Computed values

Formula; System; Functional; Remark; Result
OH-terminated amorphous Al2O3 (7.2 OH nm⁻²); "MoO2Cl2 adsorbed on a full inhibitor layer of butylphosphonic acid (bound by BuPO3H2 + OH* → PC4H10O3* + H2O; 5.4 per nm²), A = 1.11 nm² per cell"; transition-state theory on optB88-vdW//r2SCAN+rVV10; "not checked against measurements; one patch of a glass that a learned potential made; the reference layer relaxed to a lower form; the slab has a lower form; with estimated vibrations"; log10 of the rate constant of molecular desorption in s⁻¹ (250 °C) 12.4
gas-phase dissociation HfI(NMe2)⁻ → HfI + NMe2⁻; -; ωB97M-V//ωB97X-D3(BJ); not checked against measurements; dissociation energy at 0 K 4.41 eV